Relaxed structures from a DFT study of Al on Si's site at the C core of the 30° Shockley partial in SiC (F-43m)

They can include metastable forms and reference structures, such as a clean host or a free molecule. Learned potentials proposed many of the starting structures, and made any amorphous part.

The defect in the dipole's cell (AlC288Si287, charge -1), relaxed in r2SCAN:
576
Lattice="16.4965 -15.1155 0.7512 15.6266 15.1155 -0.6638 0 0 12.3218" pbc="T T T"
C 9.608 7.236 -0.276
Si 20.34 5.347 -0.167
C 20.321 7.224 -0.172
Si 11.404 7.855 -0.19
Si 22.092 7.861 -0.227
C 11.424 9.751 -0.169
C 16.853 2.196 -0.055
Si 13.265 2.821 -0.093
Si 18.615 2.83 -0.08
C 13.223 4.71 -0.144
C 18.572 4.713 -0.124
Si 15.001 5.335 -0.123
C 14.987 7.223 -0.133
Si 16.766 7.85 -0.128
C 16.771 9.736 -0.104
Si 13.22 10.371 -0.108
Si 18.549 10.362 -0.122
C 18.568 12.246 -0.071
Si 11.659 0.289 0.033
Si 16.934 0.31 0.032
C 13.268 12.262 -0.037
Si 15.068 12.898 -0.018
C 10.005 -0.392 0.059
C 13.502 -2.837 0.168
Si 9.991 -2.237 0.227
Si 20.632 -2.187 0.179
C 22.519 -5.329 0.317
C 24.322 -2.758 0.333
Si 8.254 -4.81 0.369
Si 24.315 -4.68 0.386
C 8.276 -2.997 0.362
C 6.463 -5.394 0.455
Si 4.709 -2.23 0.553
C 4.714 -0.333 0.648
Si 26.149 -2.173 0.652
Si 3.038 0.321 0.739
C 31.681 -0.322 0.843
Si 29.929 0.317 0.896
C 3.231 2.213 0.911
C 26.303 -0.284 0.954
Si 5.06 2.817 0.973
Si 26.523 2.895 1.136
C 5.097 4.716 1.056
C 26.545 4.765 1.169
Si 6.904 5.324 1.185
Si 8.708 7.875 1.239
C 7.31 -0.536 1.258
C 8.764 2.239 1.283
C 24.752 2.348 1.256
C 10.531 4.716 1.324
Si 22.994 5.389 1.287
C 22.983 7.254 1.296
Si 10.541 2.814 1.37
Si 21.271 2.846 1.401
C 15.902 4.709 1.426
C 21.235 4.728 1.365
Si 12.312 5.336 1.379
Si 17.675 5.338 1.416
C 12.307 7.23 1.363
C 17.656 7.221 1.407
Si 19.431 7.848 1.379
Si 14.092 7.852 1.404
C 14.106 9.743 1.432
C 19.427 9.725 1.4
Si 15.893 10.369 1.447
C 23.088 -0.308 1.49
C 14.179 2.193 1.471
C 19.516 2.205 1.465
Si 15.947 2.823 1.472
C 15.933 12.259 1.509
Si 17.722 12.895 1.497
C 12.524 -0.327 1.623
C 17.846 -0.318 1.584
Al 9.009 0.28 1.607
Si 14.272 0.306 1.584
Si 19.6 0.32 1.551
Si 24.728 0.53 1.592
C 14.401 -12.903 1.692
Si 16.185 -12.273 1.671
C 16.231 -10.382 1.731
Si 18.019 -9.755 1.742
Si 16.219 -4.719 1.739
C 16.174 -2.834 1.689
Si 12.603 -2.208 1.709
Si 17.941 -2.203 1.684
Si 12.691 -9.737 1.78
C 12.691 -7.858 1.798
C 18.032 -7.864 1.765
Si 14.465 -7.231 1.766
Si 19.821 -7.238 1.8
C 14.447 -5.348 1.754
C 19.811 -5.346 1.781
Si 10.886 -4.729 1.819
Si 21.598 -4.71 1.829
C 10.854 -2.853 1.786
C 21.557 -2.821 1.764
Si 7.354 -2.293 1.84
Si 23.334 -2.157 1.785
C 23.414 -7.878 1.917
Si 9.136 -7.245 1.898
C 9.125 -5.381 1.911
C 25.22 -5.327 1.963
Si 5.574 -4.766 2.011
C 5.582 -2.906 2.043
Si 27.026 -4.725 2.111
Si 5.799 0.262 2.099
C 27.066 -2.832 2.187
Si 28.884 -2.216 2.262
C 2.186 -0.326 2.277
Si 0.442 0.315 2.327
C 29.029 -0.321 2.415
Si 27.297 0.324 2.504
C 5.982 2.154 2.501
C 27.378 2.225 2.646
Si 25.661 5.387 2.732
Si 7.817 2.754 2.756
Si 23.89 2.949 2.825
C 7.805 4.682 2.769
C 23.876 4.8 2.815
Si 9.604 5.321 2.836
C 9.607 7.233 2.807
C 22.164 2.225 2.941
C 13.218 4.705 2.937
Si 20.342 5.349 2.913
C 14.986 7.223 2.947
C 20.323 7.229 2.908
Si 11.403 7.855 2.89
Si 22.095 7.868 2.853
C 11.42 9.753 2.913
Si 22.224 0.334 3.041
C 11.474 2.179 2.959
C 16.856 2.197 3.024
Si 13.254 2.813 2.986
Si 18.617 2.831 2.999
C 18.573 4.715 2.955
Si 14.999 5.333 2.958
Si 16.768 7.85 2.952
C 16.776 9.739 2.977
Si 13.216 10.372 2.974
Si 18.559 10.366 2.957
C 13.259 12.264 3.046
C 18.598 12.257 3.009
C 15.194 -0.321 3.129
C 20.487 -0.309 3.119
Si 11.574 0.287 3.148
Si 16.943 0.311 3.109
Si 15.058 12.897 3.064
C 17.057 -12.904 3.201
Si 18.856 -12.276 3.212
C 13.512 -2.842 3.248
C 18.855 -2.832 3.249
Si 15.27 -2.206 3.217
Si 13.529 -12.266 3.252
C 13.567 -10.377 3.303
C 18.905 -10.383 3.283
Si 20.703 -9.764 3.337
Si 15.347 -9.749 3.281
C 15.355 -7.862 3.302
Si 17.136 -7.235 3.302
C 11.787 -5.36 3.343
C 17.121 -5.347 3.288
Si 13.551 -4.722 3.295
Si 18.902 -4.719 3.304
Si 9.952 -2.219 3.336
Si 20.629 -2.193 3.264
C 9.838 -0.381 3.307
C 10.032 -7.867 3.411
C 20.721 -7.864 3.354
Si 11.802 -7.234 3.35
Si 22.516 -7.236 3.43
C 22.521 -5.326 3.397
C 24.331 -2.747 3.41
C 6.455 -5.377 3.536
Si 8.218 -4.731 3.455
Si 24.318 -4.676 3.466
C 8.18 -2.822 3.456
Si 4.77 -2.246 3.623
Si 26.179 -2.185 3.73
C 4.945 -0.352 3.712
Si 3.151 0.301 3.805
C 31.653 -0.323 3.93
C 26.42 -0.317 4.047
Si 29.907 0.318 3.987
Si 24.774 0.528 3.956
C 3.259 2.198 3.986
Si 5.076 2.807 4.042
C 5.102 4.71 4.13
Si 26.537 2.902 4.222
C 24.781 2.342 4.342
C 26.551 4.77 4.251
Si 6.904 5.323 4.265
Si 8.707 7.874 4.319
C 8.751 2.122 4.409
C 10.515 4.692 4.408
C 21.233 4.729 4.445
Si 22.992 5.392 4.374
C 12.301 7.222 4.443
C 22.982 7.255 4.376
C 14.182 2.193 4.548
C 19.512 2.206 4.545
Si 10.547 2.789 4.463
Si 21.267 2.848 4.484
C 15.903 4.71 4.506
Si 12.307 5.326 4.459
Si 17.676 5.338 4.496
C 17.657 7.222 4.488
Si 14.09 7.848 4.484
Si 19.432 7.849 4.46
C 14.105 9.74 4.51
C 19.428 9.727 4.484
Si 15.893 10.368 4.526
C 23.198 -0.272 4.597
Si 14.287 0.306 4.649
Si 19.589 0.321 4.64
Si 15.949 2.823 4.551
C 15.935 12.259 4.584
Si 17.724 12.895 4.568
C 12.549 -0.331 4.679
C 17.839 -0.318 4.668
C 14.394 -12.902 4.774
Si 16.18 -12.271 4.752
C 16.229 -10.381 4.812
Si 18.017 -9.752 4.822
C 18.032 -7.861 4.845
Si 14.466 -7.231 4.848
C 14.447 -5.348 4.837
Si 16.219 -4.719 4.821
C 16.173 -2.835 4.772
C 21.574 -2.807 4.843
Si 12.611 -2.215 4.78
Si 17.939 -2.203 4.767
Si 8.952 0.247 4.834
Si 12.694 -9.734 4.861
C 12.693 -7.856 4.881
Si 19.821 -7.235 4.88
C 19.815 -5.341 4.861
Si 10.892 -4.743 4.891
Si 21.604 -4.703 4.909
C 10.864 -2.877 4.852
Si 23.363 -2.139 4.873
C 23.413 -7.879 4.999
Si 9.136 -7.249 4.959
C 9.126 -5.386 4.957
C 25.218 -5.327 5.044
Si 5.575 -4.768 5.102
Si 7.342 -2.297 5.103
Si 27.023 -4.727 5.197
C 5.578 -2.902 5.152
C 27.06 -2.833 5.281
C 2.201 -0.324 5.32
Si 28.877 -2.21 5.351
Si 0.451 0.314 5.383
Si 5.727 0.287 5.363
C 29.005 -0.315 5.518
Si 27.25 0.337 5.604
C 5.955 2.177 5.6
C 7.346 -0.491 5.687
C 27.377 2.23 5.732
C 7.806 4.673 5.845
Si 25.656 5.388 5.812
Si 7.8 2.753 5.863
Si 23.895 2.907 5.894
C 23.88 4.778 5.891
Si 9.603 5.319 5.918
C 9.607 7.23 5.886
Si 22.092 7.861 5.934
C 11.499 2.182 6.042
C 22.16 2.226 6.016
C 13.222 4.709 6.017
C 18.572 4.714 6.037
Si 15.001 5.335 6.038
Si 20.34 5.347 5.994
C 14.986 7.223 6.028
C 20.322 7.225 5.989
Si 16.766 7.85 6.032
Si 11.403 7.852 5.97
C 11.423 9.748 5.992
Si 18.55 10.362 6.038
Si 22.258 0.345 6.104
C 16.854 2.197 6.105
Si 13.269 2.821 6.067
Si 18.616 2.831 6.081
C 16.771 9.736 6.057
Si 13.219 10.37 6.053
C 18.569 12.247 6.09
C 13.268 12.261 6.124
Si 15.068 12.897 6.143
C 15.183 -0.321 6.215
C 20.504 -0.303 6.182
Si 11.671 0.294 6.207
Si 16.938 0.31 6.193
C 17.062 -12.905 6.275
Si 13.528 -12.267 6.336
Si 18.861 -12.277 6.285
C 13.506 -2.84 6.332
C 18.859 -2.83 6.328
Si 15.267 -2.205 6.3
Si 20.633 -2.186 6.34
C 9.98 -0.366 6.303
C 13.568 -10.378 6.385
C 18.906 -10.385 6.358
Si 20.704 -9.768 6.413
Si 15.347 -9.75 6.362
C 15.356 -7.863 6.383
C 20.721 -7.867 6.434
Si 11.8 -7.234 6.433
Si 17.137 -7.234 6.382
C 11.781 -5.359 6.428
C 17.123 -5.347 6.368
Si 13.548 -4.722 6.378
Si 18.903 -4.717 6.384
Si 9.994 -2.255 6.399
C 10.024 -7.855 6.492
Si 22.515 -7.239 6.51
C 22.519 -5.329 6.479
Si 8.255 -4.814 6.529
Si 24.314 -4.68 6.548
C 8.275 -2.996 6.526
C 24.321 -2.758 6.494
C 6.464 -5.392 6.616
Si 4.709 -2.234 6.709
Si 26.149 -2.173 6.813
C 4.737 -0.337 6.816
Si 3.05 0.318 6.903
C 31.682 -0.322 7.004
C 26.303 -0.285 7.115
Si 29.929 0.317 7.057
C 3.236 2.21 7.073
Si 5.061 2.818 7.133
C 5.097 4.714 7.217
Si 26.523 2.894 7.297
C 26.545 4.764 7.33
Si 6.905 5.317 7.348
C 7.369 -0.503 7.424
C 24.751 2.348 7.417
Si 22.995 5.389 7.448
Si 8.707 7.872 7.4
C 8.783 2.144 7.476
Si 10.564 2.804 7.543
C 10.524 4.701 7.487
C 21.236 4.729 7.526
Si 12.311 5.331 7.54
C 12.303 7.225 7.525
C 22.984 7.255 7.457
Si 19.433 7.851 7.54
C 14.181 2.194 7.632
C 19.516 2.206 7.626
Si 15.95 2.824 7.633
Si 21.271 2.847 7.562
C 15.903 4.71 7.587
Si 17.676 5.339 7.577
C 17.658 7.223 7.568
Si 14.091 7.85 7.565
C 14.105 9.741 7.593
C 19.431 9.731 7.561
Si 15.892 10.369 7.608
C 17.85 -0.318 7.745
C 23.088 -0.308 7.652
Si 9.004 0.265 7.743
Si 14.282 0.307 7.745
Si 19.602 0.321 7.712
C 15.933 12.259 7.67
Si 17.722 12.895 7.658
Si 16.185 -12.273 7.832
Si 17.944 -2.203 7.845
C 12.531 -0.328 7.785
Si 24.728 0.529 7.752
C 14.401 -12.903 7.853
C 16.231 -10.382 7.892
Si 18.018 -9.755 7.902
Si 12.691 -9.739 7.941
C 18.031 -7.864 7.926
Si 14.466 -7.233 7.927
C 14.449 -5.35 7.916
C 19.811 -5.345 7.942
Si 16.221 -4.72 7.9
C 10.859 -2.858 7.949
C 16.177 -2.835 7.851
C 21.557 -2.82 7.925
Si 12.611 -2.212 7.871
Si 23.334 -2.157 7.946
C 12.693 -7.861 7.959
Si 19.819 -7.238 7.96
Si 10.89 -4.736 7.981
Si 21.597 -4.709 7.989
Si 7.362 -2.303 8.006
C 23.414 -7.884 8.078
Si 9.137 -7.246 8.059
C 9.126 -5.381 8.073
C 25.219 -5.329 8.124
Si 5.578 -4.762 8.171
C 5.59 -2.892 8.2
Si 27.025 -4.727 8.272
C 27.065 -2.833 8.348
Si 5.798 0.273 8.275
Si 28.884 -2.216 8.423
C 2.188 -0.326 8.436
Si 0.442 0.315 8.487
C 29.029 -0.322 8.575
Si 27.296 0.324 8.664
C 5.987 2.154 8.664
C 27.378 2.225 8.807
Si 7.82 2.741 8.944
C 7.811 4.666 8.924
Si 25.661 5.386 8.893
Si 23.89 2.949 8.986
C 23.877 4.8 8.976
Si 9.605 5.318 9
C 9.607 7.229 8.967
Si 22.095 7.87 9.014
C 11.483 2.182 9.125
C 22.164 2.225 9.102
C 13.219 4.706 9.098
C 18.574 4.716 9.116
Si 15 5.334 9.119
Si 20.342 5.35 9.074
C 14.987 7.223 9.108
C 20.324 7.23 9.069
Si 11.402 7.853 9.052
Si 16.768 7.851 9.113
C 16.777 9.74 9.137
C 11.42 9.751 9.073
Si 13.216 10.371 9.135
Si 18.559 10.368 9.119
Si 22.224 0.334 9.202
C 16.858 2.198 9.185
Si 13.263 2.816 9.151
Si 18.618 2.832 9.16
C 13.259 12.263 9.207
C 18.6 12.258 9.169
Si 15.057 12.897 9.225
C 15.2 -0.321 9.288
C 20.488 -0.308 9.28
Si 11.583 0.297 9.298
Si 16.948 0.311 9.27
C 17.058 -12.904 9.361
Si 13.529 -12.266 9.413
Si 18.857 -12.276 9.373
C 18.904 -10.383 9.443
Si 15.347 -9.75 9.442
C 17.122 -5.347 9.45
C 13.516 -2.844 9.408
C 18.856 -2.832 9.411
Si 15.273 -2.206 9.378
Si 20.629 -2.192 9.426
C 9.789 -0.342 9.376
C 13.567 -10.377 9.465
Si 20.702 -9.763 9.498
C 15.355 -7.862 9.464
C 20.72 -7.863 9.514
Si 11.804 -7.238 9.511
Si 17.136 -7.235 9.463
C 11.79 -5.365 9.503
Si 13.553 -4.724 9.456
Si 18.902 -4.719 9.465
Si 9.947 -2.217 9.483
C 10.033 -7.868 9.572
Si 22.516 -7.236 9.589
C 22.521 -5.325 9.557
Si 8.22 -4.732 9.617
Si 24.317 -4.676 9.626
C 8.18 -2.819 9.617
C 24.331 -2.748 9.57
C 6.456 -5.374 9.697
Si 4.77 -2.241 9.788
Si 26.179 -2.185 9.891
C 4.942 -0.347 9.873
Si 3.147 0.303 9.967
C 31.651 -0.323 10.089
Si 29.906 0.318 10.147
Si 24.774 0.528 10.117
C 3.258 2.199 10.147
C 26.42 -0.317 10.207
Si 5.075 2.809 10.209
C 5.103 4.712 10.288
Si 26.537 2.902 10.383
C 26.551 4.77 10.412
Si 6.906 5.326 10.422
C 24.781 2.342 10.503
Si 22.992 5.392 10.535
C 22.982 7.256 10.537
Si 8.707 7.875 10.479
C 8.749 2.129 10.575
Si 10.548 2.791 10.632
Si 21.267 2.848 10.645
C 10.517 4.694 10.57
C 21.234 4.729 10.606
Si 12.308 5.327 10.622
C 12.302 7.222 10.604
C 17.657 7.222 10.649
Si 14.091 7.849 10.645
Si 19.432 7.85 10.622
C 19.428 9.728 10.645
C 14.184 2.195 10.71
C 19.512 2.206 10.706
Si 15.951 2.824 10.712
C 15.904 4.71 10.667
Si 17.677 5.339 10.657
C 14.106 9.74 10.671
Si 15.893 10.368 10.687
C 15.934 12.258 10.744
Si 17.723 12.896 10.73
C 12.549 -0.329 10.822
C 17.839 -0.318 10.83
C 23.198 -0.272 10.758
Si 14.287 0.307 10.803
Si 19.589 0.321 10.802
C 14.393 -12.902 10.934
Si 16.18 -12.271 10.913
C 16.173 -2.835 10.934
Si 12.608 -2.213 10.935
Si 17.94 -2.202 10.928
C 16.228 -10.38 10.972
Si 18.016 -9.751 10.983
Si 12.694 -9.734 11.023
C 12.693 -7.857 11.042
C 18.032 -7.86 11.006
Si 14.466 -7.23 11.01
Si 19.821 -7.235 11.041
C 14.448 -5.348 10.999
C 19.815 -5.34 11.022
Si 10.891 -4.74 11.044
Si 16.219 -4.719 10.983
C 10.862 -2.872 10.996
C 21.574 -2.807 11.004
Si 23.363 -2.139 11.034
Si 8.938 0.254 11.005
Si 9.136 -7.248 11.12
C 9.127 -5.386 11.117
Si 21.604 -4.703 11.07
C 23.413 -7.877 11.153
C 25.218 -5.326 11.204
Si 5.574 -4.766 11.265
C 5.576 -2.901 11.314
Si 7.338 -2.29 11.271
Si 27.024 -4.726 11.357
C 27.06 -2.833 11.442
Si 28.877 -2.21 11.512
C 2.192 -0.323 11.477
Si 0.446 0.315 11.541
Si 5.721 0.292 11.53
C 29.005 -0.315 11.679
C 7.331 -0.493 11.849
Si 27.25 0.337 11.765
C 5.955 2.184 11.761
C 27.378 2.23 11.893
Si 7.807 2.777 12.037
C 7.8 4.695 11.994
Si 25.656 5.389 11.973
Si 23.896 2.908 12.055
C 23.88 4.778 12.051
Si 9.602 5.326 12.08
C 11.498 2.185 12.201
C 22.16 2.227 12.177
C 20.504 -0.303 12.344
Si 22.258 0.345 12.265
C 17.06 -12.904 12.435
Si 18.859 -12.276 12.447
C 15.177 -0.32 12.373
Si 13.528 -12.266 12.497
C 13.568 -10.377 12.546
C 18.906 -10.383 12.518
Si 15.347 -9.749 12.523
C 15.356 -7.862 12.544
Si 17.137 -7.234 12.544
C 17.123 -5.347 12.53
Si 13.546 -4.719 12.537
Si 18.903 -4.717 12.545
C 18.858 -2.83 12.489
Si 15.263 -2.204 12.46
Si 20.705 -9.768 12.574
C 20.722 -7.867 12.593
Si 11.798 -7.23 12.593
C 11.778 -5.354 12.586
C 10.024 -7.854 12.653
Si 22.516 -7.239 12.669
